1. rhombohedral chromium silicon tritelluride (space group #148), neutral interstitial C atom (C(i)), simulation box of 30 atoms: rev-vdW-DF2 cell spin magnetic moment 16 Bohr magnetons, maximum site-projected spin moment 3.029 Bohr magnetons
2. (100) monoclinic Mn2SiGe surface (space group #4), 13.8 Å slab: r²SCAN (remark: doubtful) workfunction 4.42 eV